DFT results

At the DFT (PBEsol) level, Al2B3N5 (C2) (-1.5% (001) biaxial strain) shows an electron effective mass m* of 0.39 m₀.

At the PBE+D3(BJ) level, ordered Na3OBr0.5I0.5 (P4/mmm) shows an electron effective mass m* of 0.29 m₀.

At the GLLB-SC level, ordered MoTe0.75S1.25 (Cm) (-1.5% (100) biaxial strain, out-of-plane dimension fixed) shows an electron effective mass m* of 0.54 m₀.

According to GLLB-SC, cubic barium titanate ([001] axis strained uniaxially by +2%) has an electron effective mass m* of 0.75 m₀. When unstrained BaTiO3 (phase not stated) is measured, the electron mass is 10 m_e (smallest effective mass, slightly oxygen-deficient).

At the WC level, Zn2HfSiO6 (R3) shows an electron effective mass m* of 0.35 m₀.

According to DFT (PBE), ordered Hf0.5Zr0.5O2 (P-4m2) (+1.6% (001) biaxial strain, out-of-plane dimension fixed) has an electron effective mass m* of 0.86 m₀.

According to GLLB-SC, Cu3NbSe2S2 (Cmm2) (remark: doubtful) has an electron effective mass m* of 1.11 m₀.

According to rev-vdW-DF2, MoSeTe (Pm) (+1.6% (001) biaxial strain) (remark: doubtful) has an electron effective mass m* of 0.78 m₀.